* ZrSc<sub>4</sub>N<sub>2</sub> (space group #166): r²SCAN formation energy -1.19 eV atom⁻¹
* MoCu<sub>2</sub>Te<sub>5</sub> (space group #2): r2SCAN+rVV10 formation energy -0.10 eV atom⁻¹
* BiCu<sub>2</sub>V (space group #25), without spin polarization: r2SCAN+rVV10 formation energy 0.05 eV atom⁻¹
* IrLa<sub>2</sub>CaO<sub>6</sub> (space group #13): r²SCAN formation energy -2.76 eV atom⁻¹